- tetragonal Sn$_{2}$PbSi (space group I$\bar{4}$2d), +2% uniaxial strain along [110], other dimensions held: r²SCAN+SOC DOS within ~0.2 eV of E$_{F}$ 0.065 states/eV per atom
- CdCu (space group P4/mmm): HSE06 DOS within ~0.2 eV of E$_{F}$ 0.216 states/eV per atom, average band velocity magnitude at E$_{F}$ 16.21 10⁵ m/s
- Co3Ag2Cu (space group C2/m): r2SCAN DOS within ~0.2 eV of E$_{F}$ 0.630 states/eV per atom, spin polarization near E$_{F}$ -61.08 %, maximum local spin moment 1.894 μB
- 1T-palladium disulfide (space group P$\bar{3}$m1), on the lattice of PdSe2: BEEF-vdW DOS within ~0.2 eV of E$_{F}$ 0.286 states/eV per atom, average band velocity magnitude at E$_{F}$ 2.819 10⁵ m/s
- hexagonal Ti$_{4}$InO$_{2}$S (space group P$\bar{6}$m2): LDA (VWN) (remark: doubtful: the average over energy may be far from the value at the Fermi level itself, and can even change the other way) DOS within ~0.2 eV of E$_{F}$ 0.665 states/eV per atom
- hexagonal YPdP (space group P6$_{3}$/mmc): AM05 (remark: doubtful) DOS within ~0.2 eV of E$_{F}$ 0.375 states/eV per atom
- hexagonal BaPd$_{3}$Au$_{2}$ (space group P6/mmm): WC DOS within ~0.2 eV of E$_{F}$ 0.621 states/eV per atom
- tetragonal Pt$_{3}$In (space group I4/mmm): HSEsol+SOC DOS within ~0.2 eV of E$_{F}$ 0.409 states/eV per atom
- hexagonal PtCu$_{2}$Sn$_{2}$ (space group P$\bar{6}$m2): r2SCAN DOS within ~0.2 eV of E$_{F}$ 0.276 states/eV per atom, free-carrier plasma energy averaged over all directions 5.332 eV, in-plane Drude plasma frequency 5.562 eV, c-axis Drude plasma frequency 4.840 eV, direction-averaged ρλ 15.21 10⁻¹⁶ Ω m², ab-plane ρ × λ 14.54 10⁻¹⁶ Ω m²
- cubic V$_{6}$SiAs (space group Pm$\bar{3}$): PBEsol DOS within ~0.2 eV of E$_{F}$ 1.193 states/eV per atom, shear modulus (VRH average) 96.82 GPa, E$_{VRH}$ 251.7 GPa, C$_{11}$ 342.7 GPa, C$_{12}$ 143.2 GPa, C$_{44}$ 94.91 GPa
- MgTaAu2 (space group P4/mmm), on the lattice of MgTaIr2: LAK DOS within ~0.2 eV of E$_{F}$ 0.511 states/eV per atom, average band velocity magnitude at E$_{F}$ 7.129 10⁵ m/s
- Y2AsSe (space group Pmmn), on the lattice of La2AsSe: LDA DOS within ~0.2 eV of E$_{F}$ 0.354 states/eV per atom
- orthorhombic BaCu$_{3}$O$_{4}$ (space group Cmmm), +4.5% uniaxial strain along [001], other dimensions held: LDA DOS within ~0.2 eV of E$_{F}$ 0.401 states/eV per atom, maximum local spin moment 0.000 μB
- NbNiCuIn (space group F-43m), on the lattice of HfNiCuIn: r2SCAN DOS within ~0.2 eV of E$_{F}$ 0.543 states/eV per atom, average band velocity magnitude at E$_{F}$ 3.774 10⁵ m/s, maximum local spin moment 0.000 μB
- orthorhombic AuAgIn$_{3}$Sn (space group Pmm2), at 1.5 GPa: LDA DOS within ~0.2 eV of E$_{F}$ 0.366 states/eV per atom
- Ti3WCN3 (space group P4/mmm): r²SCAN+SOC DOS within ~0.2 eV of E$_{F}$ 0.437 states/eV per atom
- tetragonal Rh$_{3}$CuNi$_{4}$ (space group P4/mmm): MS1 DOS within ~0.2 eV of E$_{F}$ 0.957 states/eV per atom, spin polarization near E$_{F}$ -31.48 %, maximum local spin moment 0.974 μB
- hexagonal Ta$_{2}$V$_{3}$N$_{5}$ (space group P$\bar{6}$m2): HSE06 DOS within ~0.2 eV of E$_{F}$ 0.040 states/eV per atom
- monoclinic Al$_{2}$Ir (space group C2/m), on the lattice of Al2Cu: r²SCAN+SOC DOS within ~0.2 eV of E$_{F}$ 0.349 states/eV per atom
- orthorhombic W$_{3}$Ir$_{5}$ (space group Amm2): HSE06 DOS within ~0.2 eV of E$_{F}$ 0.399 states/eV per atom, shear modulus (VRH average) 233.3 GPa, E$_{VRH}$ 582.5 GPa, Poisson's ratio (Hill) 0.248, polycrystalline longitudinal sound velocity 5.671 km s⁻¹, transverse sound velocity v$_{t}$ of the polycrystalline aggregate 3.281 km s⁻¹
- cubic MgRh$_{2}$Zn (space group Fm$\bar{3}$m), on the lattice of MgRh2Si: r²SCAN+SOC DOS within ~0.2 eV of E$_{F}$ 0.582 states/eV per atom, average band velocity magnitude at E$_{F}$ 5.982 10⁵ m/s
- trigonal BaLaAu$_{2}$Sn$_{2}$ (space group P$\bar{3}$m1), +0.5% uniaxial strain along [0001]: HSE06 DOS within ~0.2 eV of E$_{F}$ 0.521 states/eV per atom
- trigonal Nb$_{2}$W$_{3}$Mo$_{4}$ (space group P$\bar{3}$m1): LDA DOS within ~0.2 eV of E$_{F}$ 0.504 states/eV per atom
- tetragonal TaNi$_{6}$Cd (space group P4/mmm): HISS+SOC DOS within ~0.2 eV of E$_{F}$ 0.366 states/eV per atom